Be2SnGeAs4 (I-4) / r2SCAN / hydrostatic bulk modulus 71.9 GPa
SbBO3 (#14) / r²SCAN+rVV10 / hydrostatic bulk modulus 35.0 GPa